The bound F–vacancy pair, with the vacancy on the Mo site, in molybdenum monocarbide [P-6m2, hexagonal] was studied in RPBE on rescaled r²SCAN geometries (remark: not checked against measurements), where its log10 of the vacancies per host atom needed to trap half of the F (100 °C) equals -51.4, its log10 of the vacancies per host atom needed to trap half of the F (400 °C) equals -28.8 and its log10 of the vacancies per host atom needed to trap half of the F (800 °C) equals -18.3.
Within RPBE on rescaled r²SCAN geometries, the bound F–vacancy pair, with the vacancy on the Ni site, in Ni2Al3 [P-3m1, trigonal] (remark: not checked against measurements) is found to have a log10 of the vacancies per host atom needed to trap half of the F (100 °C) of -12.9, a log10 of the vacancies per host atom needed to trap half of the F (400 °C) of -7.4 and a log10 of the vacancies per host atom needed to trap half of the F (800 °C) of -4.8.